Computed values

Within binary-encounter-Bethe (BEB) theory on G0W0 levels//ωB97X-D3(BJ), gaseous CH2FCH2F (name: 1,2-difluoroethane) (remark: not checked against measurements) is found to have an energy of the electron-impact ionisation cross-section maximum of 99 eV.